Simulation summary

| formula | space group | system | theory | computed largest spacing between adjacent energy levels near the Fermi level [eV] | computed gap between the highest occupied and lowest unoccupied levels [eV] |
|---|---|---|---|---|---|
| SnSi2C3 | Imm2 | - | MS2 | 1.218 | 1.218 |
| orthorhombic K4Ta2Sb2O11N | Amm2, orthorhombic | near configuration | r2SCAN | 1.310 | 0.000 |